Crystal; Symmetry; Case; Method; Remark; Result
ZrMo₂S₄Te₂; P3̄m1; -; HSE; -; density of states within about 0.2 eV of the Fermi level 0.131 states/eV per atom
AgRh₃Ir₂; P3m1; using the Ir₂Co₃Ag cell parameters; GGA-PBEsol; -; density of states within about 0.2 eV of the Fermi level 1.042 states/eV per atom
Cr₂TaBC; Pmc2₁; using the TaMo₂BC cell parameters; GGA-PBEsol; -; "density of states within about 0.2 eV of the Fermi level 0.906 states/eV per atom; spin polarisation near the Fermi level 2.82 %; largest spin moment on one atom 0.246 μB"
Al₃Cu₂Co₂; I4mm; -; GGA-PBEsol; -; "density of states within about 0.2 eV of the Fermi level 0.444 states/eV per atom; spin polarisation near the Fermi level 9.76 %; largest spin moment on one atom 0.289 μB"
RhMn3Ag2; Pm; -; HSE; -; "density of states within about 0.2 eV of the Fermi level 0.391 states/eV per atom; spin polarisation near the Fermi level -13.63 %; largest spin moment on one atom 4.579 μB"
Al₂TeS; P4/mmm; -; GGA-PBEsol; -; "density of states within about 0.2 eV of the Fermi level 0.352 states/eV per atom; mean Fermi velocity 8.436 10⁵ m/s"
MnAgCuAl; F-43m; +2% biaxial strain in the (001) plane; HSE; -; "density of states within about 0.2 eV of the Fermi level 0.259 states/eV per atom; spin polarisation near the Fermi level -21.32 %; largest spin moment on one atom 4.214 μB"
ZnSc₂GdN; P4/mmm; external pressure of 2.5 GPa; HSE; -; "density of states within about 0.2 eV of the Fermi level 0.449 states/eV per atom; spin polarisation near the Fermi level -32.43 %; largest spin moment on one atom 7.030 μB"
BiFePb₂O₆; Fm3̄m; -; GGA-PBEsol; -; "density of states within about 0.2 eV of the Fermi level 0.207 states/eV per atom; spin polarisation near the Fermi level -82.00 %; largest spin moment on one atom 2.353 μB"
Ga₂Ir; Fm3̄m; -; rev-vdW-DF2; -; "density of states within about 0.2 eV of the Fermi level 0.433 states/eV per atom; mean Fermi velocity 8.631 10⁵ m/s"
Ti₂ZrC₃; Immm; -; rev-vdW-DF2; -; density of states within about 0.2 eV of the Fermi level 0.152 states/eV per atom
UFe2P2; P4/nmm; +0.5% biaxial strain in the (001) plane; GGA-PBEsol; -; "density of states within about 0.2 eV of the Fermi level 1.008 states/eV per atom; spin polarisation near the Fermi level 41.21 %; largest spin moment on one atom 0.349 μB; energy relative to the unstrained cell 0.711 meV/atom; mean in-plane stress, positive in tension 1.711 GPa"
SrCuF6; C2/m; on the lattice of CaCuF6; GGA-PBEsol; doubtful; density of states within about 0.2 eV of the Fermi level 0.504 states/eV per atom
Ti₂TaS₂Se₄; Cm; (001) in-plane biaxial strain of -1.5%, no out-of-plane cell relaxation; rVV10; -; "density of states within about 0.2 eV of the Fermi level 0.454 states/eV per atom; energy relative to the unstrained cell 4.465 meV/atom; mean in-plane stress, positive in tension -2.304 GPa"
Pu2Pt2Ga; P4/mbm; -; HSE; not the ground state; "density of states within about 0.2 eV of the Fermi level 0.511 states/eV per atom; spin polarisation near the Fermi level 1.46 %; largest spin moment on one atom 4.729 μB"
1T-titanium(IV) selenide; -; -; rev-vdW-DF2; -; "density of states within about 0.2 eV of the Fermi level 0.335 states/eV per atom; mean Fermi velocity 3.755 10⁵ m/s"